DFT results

| Formula | System | Method | Remark | Result |
|---|---|---|---|---|
| C11b-WSi2(110)/B1-TaN(111) (7 atomic planes, Ta-terminated)/C11b-WSi2(110) stack | stack listed bottom to top, 3:7:3 surface unit cells, maximum strain 3.4%, twist between close-packed rows of successive crystals 19° then 19° | r2SCAN meta-GGA | an idealized interface; a lower structure may exist | areal net Bader charge density of the lower WSi2 slab -3.9 e/nm²; Q_Bader/A of the TaN 7.8 e/nm²; net Bader charge per area of the upper WSi2 -3.9 e/nm² |
| C11b WSi2(110) / 4 atomic planes of bcc Ta(110) / C11b WSi2(110) junction | stack listed bottom to top, 3:7:3 surface unit cells, maximum strain 1.9%, twist between close-packed rows of successive crystals 6° then 6° | r2SCAN meta-GGA | an idealized interface | areal net Bader charge density of the lower WSi2 slab -4.0 e/nm²; net Bader charge of the Ta normalized to interface area 8.1 e/nm²; net Bader charge per area of the upper WSi2 -4.0 e/nm² |
| C11b-WSi2(110)/B1-TiN(111) (7 atomic planes, N-terminated)/C11b-WSi2(110) stack | stack listed bottom to top, 3:7:3 surface unit cells, maximum strain 1%, twist between close-packed rows of successive crystals 19° then 19° | r2SCAN meta-GGA | an idealized interface | areal net Bader charge density of the lower WSi2 slab 11.0 e/nm²; Q_Bader/A of the TiN -22.0 e/nm²; net Bader charge per area of the upper WSi2 11.0 e/nm² |